Simulation summary

Compound, Space group, System, Functional, Margin from the conduction edge up to the lowest empty d level by G0W0 from HSE06 [eV]
cryolite-type CuF6Na3, -, -, spin-polarised G0W0 from HSE06, 0.00
calcium iron titanium oxide (CaFe3Ti4O12), Im-3, -, spin-polarised G0W0 from HSE06, 0.00
O6Si2V, C2/c, -, spin-polarised G0W0 from HSE06, 0.00
FeTiO3, P-1, -, spin-polarised G0W0 from HSE06, 0.00
copper manganese vanadium oxide (CuMnVO4), Cmcm, -, spin-polarised G0W0 from HSE06, 0.00
brunogeierite (iron orthogermanate), -, start: HSE06, spin-polarised G0W0 from HSE06, 1.33
pyrochlore O7V2Y2, -, -, spin-polarised G0W0 from HSE06, 0.00
zinc molybdenum oxide (ZnMo2O4), Fd-3m, start: HSE06, spin-polarised G0W0 from HSE06, 0.03
K2Fe4O7, P-31m, -, spin-polarised G0W0 from HSE06, 0.00
manganese iron molybdenum oxide (Mn2FeMoO6), P1, -, spin-polarised G0W0 from HSE06, 0.00